First-principles data

Compound & Symmetry & Theory & Result \\
\hline
CdPdCl6 & R3 & r²SCAN+rVV10 & calculated minimum direct energy gap 1.68 eV \\
NbTeCl & R3m & r²SCAN+rVV10 & formation enthalpy -1.02 eV per atom \\
orthorhombic ScPtAs & Pnma & DFT (PBE) & calculated electronic band gap 0.00 eV \\
orthorhombic LiSi2Sb3 & Imm2 & HSEsol & mass density 4.39 g/cc; energy relative to the most stable decomposition products 188 meV per atom \\
Na5OsO6 & C2/m & r2SCAN meta-GGA & calculated minimum direct energy gap 0.25 eV \\
tetragonal Zr4Ni4Si7 & I4/mmm & r2SCAN meta-GGA & total magnetic moment per atom 0.00 Bohr magnetons per atom \\
Cs3Co2O5 & Cm & r²SCAN+U & formation enthalpy -1.35 eV per atom \\
trigonal MgNi11H6 & P-3m1 & DFT (PBE) & total magnetic moment per atom 0.00 Bohr magnetons per atom \\
thiospinel Co2MnS4 & - & DFT (PBE) & mass density 4.54 g/cc; energy relative to the most stable decomposition products 26 meV per atom; atomization energy per atom 4.23 eV per atom \\
triclinic MgZn2V3O8 & P-1 & r²SCAN+U & calculated minimum direct energy gap 0.62 eV \\
monoclinic BaCoO2 & P2_1/c & r²SCAN+U & largest atom-resolved magnetic moment 2.39 Bohr magnetons; μ_0M_s 0.00 T; min(E_non-FM) − E_FM -38 meV per magnetic atom \\
orthorhombic CsAuUSe3 & Cmcm & r²SCAN+rVV10 & calculated electronic band gap 0.49 eV \\
rhombohedral Rb2Lu3AsS4 & R-3m & r2SCAN meta-GGA & mass density 5.84 g/cc; energy relative to the most stable decomposition products 4 meV per atom; atomization energy per atom 4.94 eV per atom \\
cubic Cs3LaF6 & Fm-3m & DFT (PBE) & formation enthalpy -3.24 eV per atom \\
orthorhombic Li(NH3)Br & Pmn2_1 & r²SCAN+rVV10 & energy of exfoliation 20.9 meV/Å^2 \\
tetragonal VMoBr6 & P4_2/m & r2SCAN meta-GGA & E(lowest non-altermagnetic order) − E(lowest altermagnetic order) -16.7 meV per magnetic atom; avg. altermagnetic splitting ΔE_avg 0.000 eV; maximal altermagnetic spin-splitting energy 0.00 eV; current spin polarization P (maximized over direction) 0.0 % \\